Simulation summary

[r2SCAN+U] Mn2NiO12P3 (space group C2, monoclinic): effective electron mass along a* = 0.80 m_e, electron effective mass along the c axis = 2.8 m_e, b-axis electron effective mass = 3.1 m_e
[r2SCAN+U+rVV10] Cl4CoLiRb (space group P21/m, monoclinic): b-axis electron effective mass = 34 m_e